Calculated properties

Q: What does r2SCAN give for an In atom (bonded to 5 O and 1 H; to 5 O without the defect; 2.08 Å from the defect) at an O vacancy holding two H (charge 0; as two H on metals; the missing O was bonded to 3 In and 1 Zn; nearest metals In at 2.1 Å, In at 2.1 Å, Zn at 2.3 Å, In at 2.5 Å and Zn at 2.9 Å) in amorphous indium gallium zinc oxide with an atomic ratio of In:Ga:Zn = 3:1:1 (remark: such values missed their lab check, which had only other elements; a learned potential made the glass)?
A: The ¹¹⁵In NQCC (C_Q) is -198 MHz and the electric field gradient asymmetry parameter is 0.36.

Q: What does PBE0-D3(BJ)//ωB97X-D3(BJ) give for the gas-phase dissociative electron attachment e⁻ + VCl3(NEt2) → VCl3 + NEt2⁻ (remark: not checked against measurements)?
A: The thermodynamic energy threshold E_thr at 0 K is 2.09 eV.

Q: What does r2SCAN give for the (0001) face of germanium telluride (GeTe) (space group R3m, rhombohedral) (polar rhombohedral structure, 18.4 Å slab, relaxed in the 1×1 cell, cut between atomic planes 2.24 Å apart, with Ge outermost on one side and Te on the other, on the side cut with Ge outermost, for the outermost Ge atom) (remark: may depend on the slab's thickness)?
A: The outward relaxation relative to the bulk-terminated position is 0.15 angstrom, the in-plane shift Δr∥ from the bulk lattice site is 0.00 angstrom, the partial charge from Bader analysis is 0.32 e and the shortest germanium-tellurium distance is 2.811 angstrom.

Q: What does PBEsol give for the band of the bend of OH bonded to two Hf (one mode per cell) at the reacting site after the step O-MoF5* + H2O → O-MoF4(OH)* + HF (earlier: MoF6 binds at O-H and loses F as HF) on hydroxylated monoclinic HfO2(-111), with 2.3 terminal OH and 2.3 bridging OH per nm² (1.3 nm² cell) (remark: not checked against measurements; other bonds also changed, which the equation doesn't show; the product may have lower forms)?
A: The integrated IR absorption intensity per cell, polarised along the surface normal is 5.0 km/mol.

Q: What does ωB97X-D3(BJ) give for the gas-phase ligand exchange via proton transfer Co(CH2CHCH2)(CO)3 + (CH3)3CNH2 → Co((CH3)3CNH)(CO)3 + CH3CHCH2?
A: The ΔS‡ (298 K, 1 bar, singlet path, vs. separated reactants) is -186.4 J/(mol K) and the change in zero-point energy on going from the free reactants to the singlet transition state is -8.8 kJ mol⁻¹.

Q: What does rev-vdW-DF2 give for Cu(CF2C(O)CHC(CF3)O) adsorbed on Al/Cu-terminated η2-CuAl(001) (axes b < c < a) (remark: this method missed its lab check)?
A: The E_f [Cu(s)/H2O(g)/CH4(g)/HF(g)/H2(g) references] is 7.52 eV.

Task: estimate the HSE06 result for the point defect Nb_Al in sapphire (alumina) (μ_tot(q = 0) = 2 μB, μ_tot(q = -1) = 3 μB).
Answer: mass-weighted atomic displacement between the relaxed 0 and -1 charge states 1.01 amu^½ Å and maximum atomic displacement between charge states 0 and -1 0.07 angstrom

Q: What does HSE06 on r2SCAN+rVV10 geometries give for Zn-Ge co-doped h-BN-like GaN (16.7% Zn, 16.7% Ge of cation sites), constrained to be planar (stress-free, Ga32Zn8Ge8N48 SQS supercell, one configuration) (remark: not checked against measurements)?
A: The valence band edge relative to the wurtzite VBM, with levels aligned at the anions is 0.05 eV and the E_CBM − E_CBM(wurtzite), aligned at the anions is -0.09 eV.

Q: What does r2SCAN give for scandium diffusion via vacancies in tungsten disilicide (WSi2) (space group I4/mmm, tetragonal) (substituting for W, as a complex with a vacant W site) (remark: not checked against measurements; may not be converged with the cell's size)?
A: The solute–vacancy binding enthalpy at 0 K (positive when the pair is bound) is 0.15 eV.

Task: estimate the r2SCAN result for a Be_Ga-H_i pair in beta-gallium oxide (charge 0, on the Ga site with 4 O at 1.84 to 1.87 Å, atom: O with 1 H at 0.97 Å, 1 Be at 1.94 Å and 2 Ga at 2.08 Å, 1.0 Å from the defect).
Answer: net Bader charge on O in the ground state -1.36 e and shift in the QTAIM atomic charge of O from its value in the defect-free crystal -0.06 e

Task: estimate the TASK on r2SCAN geometries result for β-phase Ga2O3 (C2/m) doped on Ga sites to Ce/(Ce + Ga) = 1.67 at.% (6.3×10²⁰ Ce atoms/cm³) (periodic neutral impurity centers, 6 O in the first coordination shell, pristine r2SCAN lattice vectors, non-SOC calculation) (remark: the same calculation in HSE06 missed its lab check; dopant states pin the Fermi level, so the carrier count is an estimate).
Answer: calculated doping-induced band gap change between the host-like band edges 0.066 eV

Q: What does RPBE//rev-vdW-DF2 give for the AlH3(N(CH3)3) adsorbate on the Al,Co-terminated CoAl(110) slab bearing 3.3 preadsorbed PF3 per nm² (slab cell with a surface area of 0.91 nm²) (remark: the same calculation in rev-vdW-DF2 missed its lab check on clean surfaces; it may split as it lands)?
A: The shift in adsorption energy vs. the clean surface (positive if weaker) is 0.49 eV.

Q: What does LAK on r2SCAN geometries give for an O atom (bonded to 1 In, 2 Ga and 1 Zn; to 1 In and 2 Ga without the defect; 3.83 Å from the defect) at an O vacancy holding one H (charge -1; as H on metal; the missing O was bonded to 1 In and 2 Ga; nearest metals In at 1.7 Å, Ga at 1.9 Å, Ga at 1.9 Å, Ga at 3.2 Å and Ga at 3.6 Å) in amorphous indium gallium zinc oxide with an atomic ratio of In:Ga:Zn = 1:4:1 (remark: such values missed their lab check; a learned potential made the glass; metals trap two of the electrons, and in HSE06 such forms are almost never as stable as charge +1)?
A: The electric quadrupole coupling constant C_Q of the O-17 nucleus is 4.11 MHz.

Q: What does ωB97M-V/SMD//B3LYP-D4 give for the fourth transition state in the aqueous cleavage of the Si-N bond of SiF3-N(SiH3)2 (a cluster model of silicon nitride) by H2O2 (keeping its O-O bond) (3 further explicit waters, etchant at 1 mol/L, associative path; at this point: Si-O forms)?
A: The Si-N Wiberg bond order (bond to the leaving group) is 0.46, the partial charge on the central Si from IAO population analysis is 1.96 e, the IAO charge on the leaving N is -1.10 e and the Si-O WBO (bond being formed) is 0.12.

Q: What does HSE06 give for Ga substituting for Al near the interface of Al2O3 on Al0.25Ga0.75N(0001) (1.7 Å deep in a-Al2O3 on Ga-face Al0.25Ga0.75N (0001), interface 1, 5 O neighbours) (remark: one site in one model; a metastable level; this method missed its lab check; includes rebonding)?
A: The vertical trap level above EV of Al0.25Ga0.75N, charge state -2 → -1 is 2.26 eV, the relaxation energy after the vertical transition from charge -2 to -1 is 1.38 eV and the ΔQ between the relaxed geometries of charge states -1 and -2 is 4.6 amu^½ Å.

Task: estimate the harmonic transition-state theory on optB88-vdW//rev-vdW-DF2 result for CH2CH2I(ads) → C2H4(ads) + I(ads) on the Co(0001) surface (remark: the same calculation in rev-vdW-DF2 missed its lab check on barriers; no saddle, as the path falls straight to the products; a reactant or product has no intact minimum).
Answer: log10 of the reverse rate constant in s⁻¹ at 300 °C, per site at unit coverages -7.3

Q: What does transition-state theory on RPBE//r2SCAN+rVV10 give for the ligand transfer F* + SiBr4 → Br* + SiFBr3, which hands Br to a top Hf atom (originally bonded to 6 F) on HfF4 surface with (100) orientation (1.52 nm² slab cell) (remark: r2SCAN+rVV10 missed its lab check on barriers)?
A: The log10 of the rate in s⁻¹ at which a free site reacts over the barrier with the gas at 1 Torr, 150 °C is -23.4, the log10 of the rate in s⁻¹ at which a free site reacts over the barrier with the gas at 1 Torr, 250 °C is -19.0 and the log10 of the rate in s⁻¹ at which a free site reacts over the barrier with the gas at 1 Torr, 350 °C is -16.0.

Q: What does PBEsol give for isolated Fe_ad on H:Si(100)-(2×1) (one Si–H bond per dimer atom) (with any surface reaction taken into account) (remark: the same calculation in r2SCAN+rVV10 missed its lab check; an atom lies within the surface; it reacts with the surface, and a lower structure may well be missing)?
A: The Eb = E_slab + E_atom − E_slab+atom is 4.33 eV.

Task: estimate the HSE06-D3(BJ)//r2SCAN+rVV10 result for the reaction Zn(C2H5)2(g) + H* → ZnC2H5* + C2H6(g) (exchange with a surface group; the molecule's C atom bonds to the surface group's H atom, and the rest of the molecule stays on the surface) at a surface N atom on H-covered AlN(000-1) (H on three top atoms in four, 1.00 nm² cell) (remark: its k-points omit Γ, so the gap may be too wide).
Answer: post-reaction slab LUMO (vs. vacuum, any volatile product removed) -1.01 eV

Q: What does r2SCAN+rVV10 give for a shorted capacitor of tetragonal (P4mm) PbTiO3 (001) between SrO-ended SrRuO3(001) electrodes (17 cation planes thick, ending in TiO2, cubic perovskite SrRuO3 strained to fit the film, abrupt single-domain model, with Nb in place of all the outermost cations at its top interface, polarized away from the top interface, reached by spontaneous reversal from the opposite polarity, planes counted from the interface that the polarization points away from) (remark: not checked against measurements)?
A: The out-of-plane polar cation–anion displacement δz in cation plane 13 is 0.29 angstrom, the out-of-plane polar cation–anion displacement δz in cation plane 14 is 0.36 angstrom, the out-of-plane polar cation–anion displacement δz in cation plane 15 is 0.27 angstrom, the out-of-plane polar cation–anion displacement δz in cation plane 16 is 0.33 angstrom and the out-of-plane polar cation–anion displacement δz in cation plane 17 is 0.21 angstrom.

Task: estimate the optB86b-vdW result for a monolayer of PtS2 atop a polar Al2Te3 monolayer isostructural with α-In2Se3 (cells: 2×2 on √3×√3, twist: 30°, polar layer: strained to match, dipole away from PtS2, sixfold side at the interface) (remark: not checked against measurements; sensitive to the choice of valence shells).
Answer: interlayer adhesion energy 17.49 meV/Å² and distance from the top atomic plane of the lower layer to the bottom atomic plane of the upper layer 3.430 angstrom

Task: estimate the LAK on r2SCAN geometries result for a Zn atom (with a share of the trapped electrons; neighbours O at 1.95, 1.97 and 2.07 Å; nearest metal Zn at 2.48 Å; 1.73 Å from the defect) at an O vacancy (charge 0; the missing O was bonded to 4 Zn; nearest metals Zn at 1.4 Å, Zn at 1.4 Å, Zn at 1.7 Å, Zn at 3.1 Å and Zn at 3.4 Å) in amorphous Ga-Zn oxide (Ga:Zn = 1:2) (remark: such values missed their lab check; a learned potential made the glass).
Answer: ⁶⁷Zn quadrupole coupling constant (C_Q) 25.0 MHz and electric field gradient asymmetry parameter 0.07

Task: estimate the optB88-vdW//rev-vdW-DF2 result for CCHCHCC/Mo5Si3(110) (Si-terminated) (remark: the same calculation in rev-vdW-DF2 missed its lab check).
Answer: formation energy relative to CH4(g) and H2(g) 6.66 eV

Task: estimate the DD-PBE0 on HSE06 geometries result for the point defect Ti_Hf in hafnon (hafnium silicate) (charge +1, spin 1/2, about C1 symmetry, nucleus: Hf with 8 O at 2.06 to 2.32 Å, 2.13 Å from the atom with the most spin).
Answer: site spin magnetisation (Voronoi-cell integration) -0.013 electrons